When Al_{Hf}-Cu_{i} in monoclinic HfO2 (P2_1/c) (charge -1, spin 1/2, about C1 symmetry, nucleus: O with 4 Hf at 2.08 to 2.29 Å, 2.47 Å from the atom with the most spin) is calculated with HSE06 (remark: this charge is never the stable one), the smallest-magnitude principal value of the ¹⁷O hyperfine tensor is -30.1 MHz, the oxygen-17 hyperfine interaction tensor eigenvalue with the middle absolute value is -30.2 MHz, the oxygen-17 hyperfine interaction tensor eigenvalue farthest from zero is -56.1 MHz and the A_iso^core(¹⁷O) is 6.38 MHz.